DFT results

NaSi3BO8 (P-1) | HSE06 | theoretical band gap: 7.27 eV
orthorhombic calcium nickel antimonide CaNiSb (Pnma, No. 62) | r²SCAN | volume: 20.6 Å³/atom
cubic intermetallic IrZnAl2 (Fm-3m, No. 225) | r2SCAN+rVV10 | net moment: 0.00 μB/atom
orthorhombic intermetallic W2NiPt3 (Pmmm, No. 47) | r²SCAN | net moment: 0.00 μB/atom
Ti8P9 (C2/m), (101) surface | r²SCAN | work function: 4.32 eV
trigonal titanium nitride Ti5N6 (P3, No. 143) | revTPSS | energy of formation: -1.61 eV/atom
tetragonal lithium gallium oxide LiGaO2 (I4_1/amd, No. 141) | a fit to the RPA's screening (on r2SCAN's bands) | inverse range of the screening: 1.47 Å⁻¹
rhombohedral BiRb2SbTe4 (R-3m, No. 166) | HSE06 with spin-orbit coupling | excess of the least direct gap over the band gap by HSE06 with spin-orbit coupling: 0.30 eV | narrowing of HSE06's band gap by spin-orbit coupling: 0.48 eV
trigonal B12Hf3Hg3NSc5 (P3m1, No. 156) | r²SCAN | mean surface energy of the equilibrium shape: 1.09 J/m² | share of the equilibrium shape on its main form of face: 66 % | flatness of the equilibrium shape: 4.32 | elongation of the equilibrium shape: 1 | formation energy of a 5 nm particle: -0.790 eV per atom
Ta3Co2Pd2 (I4/mmm), (112) surface | r²SCAN | surface energy: 2.37 J/m2
tetragonal Al2CTe(101) surface (I-42d, No. 122) | r²SCAN (remark: may be polar) | surface energy: 1.18 J/m2
trigonal ordered Ba0.5Sr0.5Mg2N2 (P-3m1, No. 164) | HSE06 | theoretical least direct gap: 2.17 eV | theoretical band gap with spin-orbit coupling: 1.95 eV